| Formula | Symmetry | Functional | Stiffness coefficient c$_{44}$ [GPa] | Stiffness coefficient c$_{55}$ [GPa] | Stiffness coefficient c$_{66}$ [GPa] |
|---|---|---|---|---|---|
| Sc$_{7}$As$_{2}$Te$_{2}$ | No. 44 | r²SCAN | 33.4 | 60.6 | 59.8 |